A (001)-oriented film of CuSn₂ (thickness ~12 Å, In replacing the outermost Sn atoms) was studied in GGA-PBEsol, where its density of states within about 0.2 eV of the Fermi energy equals 0.506 states/eV per atom.
Within vdW-DF3-opt1, the Sb_Ge defect (site 3 of 4) in rhombohedral Ge₄C (R-3m, rhombohedral) (1 in every 24 substituted) is found to have a density of states within about 0.4 eV of the Fermi energy of 0.167 states/eV per atom.
monoclinic HfTa₄C₂N₂ (C2/m, monoclinic) was studied in vdW-DF-cx (remark: doubtful: it includes the strain energy of another functional's geometry), where its ΔEf equals -1.08 eV per atom.
Within rev-vdW-DF2, cubic Pt₇Ag (Fm-3m, cubic) is found to have a density of states within about 0.4 eV of the Fermi energy of 1.182 states/eV per atom.
Within GGA-PBEsol, the (1 1 0) surface plane of monoclinic EuTiO₃Cl (C2/m, monoclinic) (film thickness 10.7 Å) is found to have a density of states within about 0.2 eV of the Fermi energy of 1.256 states/eV per atom, a spin polarisation of the electronic states near the Fermi level of 100 % and a largest local spin magnetic moment μ_spin of 6.058 μ_B.
Within r²SCAN, the (11-20) surface plane of trigonal ScAu₂AgGa₂ (P-3m1, trigonal) (film thickness 6.7 Å) is found to have a surface energy per unit area of 1.15 J/m².
The (1 1 0) surface plane of tetragonal Ta₄NbMo₅ (P4/mmm, tetragonal) (film thickness 4.5 Å) was studied in GGA-PBEsol, where its work function equals 4.59 eV.
Within r²SCAN, the (0 0 1) surface plane of monoclinic Ti₂NbPd₈ (C2/m, monoclinic) (film thickness 12.0 Å) is found to have a surface energy per unit area of 1.90 J/m².
Within r²SCAN, the (110) surface of ZnInSn (F-43m) (13.9 Å film) is found to have an average nearest-neighbor distance of 2.839 Å, a film thickness (nucleus to nucleus) of 11.97 Å and a min. internuclear distance of 2.791 Å.
Within MACE-MPA-0 (machine-learned potential), CaO3 (Aea2) is found to have a B0 of 80 GPa.
cubic IrCo₂Ga (F-43m, cubic) was studied in GGA-PBEsol, where its density of states within about 0.2 eV of the Fermi energy equals 1.162 states/eV per atom, its mean Fermi speed equals 1.947 10⁵ m/s, its spin polarisation of the electronic states near the Fermi level equals -71.42 %, its polycrystalline shear modulus in the Voigt-Reuss-Hill approximation equals 48.08 GPa, its modulus of elasticity (Hill average) equals 135.0 GPa and its second-order elastic constant C11 equals 248.0 GPa.
The v_Pd⁰ defect in tetragonal PdCuIn₄ (I422, tetragonal) (24-atom supercell, elemental reference states) was studied in GGA-PBEsol, where its formation enthalpy equals 1.59 eV.